Computed values

compound  system  functional  remark  result
Al$_{2}$O$_{3}$ with an amorphous structure  reaction Al-O + HCl → Al-Cl + H-O of one molecule with one Al-O bond, at one 1.88 Å bond picked for a low transition state, with the attacked Al bonded to 5 O, and the leaving O to 3 Al at angles of 94° and 131° to the bond, before the molecule comes  r2SCAN+rVV10  a learned potential made the glass  q$_{Bader}$(attacked Al) 2.51 e; partial charge (Bader) on the leaving O -1.67 e
amorphous AlN  reaction Al-N + H2O → Al-OH + H-N of one molecule with one Al-N bond, at one 2.04 Å bond picked for a low transition state, with the attacked Al bonded to 4 N, and the leaving N to 4 Al at angles of 87°, 114° and 116° to the bond, at the transition state  r2SCAN+rVV10  a learned potential made the glass  q$_{Bader}$(attacked Al) 2.43 e; partial charge (Bader) on the leaving N -2.34 e; Bader effective charge of the O atom originating from the molecule -1.40 e; Bader charge on the transferred H atom 0.61 e